Calculated properties

crystal  symmetry  case  method  calculated bandgap [eV]
SrInFeF₆  No. 156  cell parameters taken from BaInFeF₆  HSE06  2.3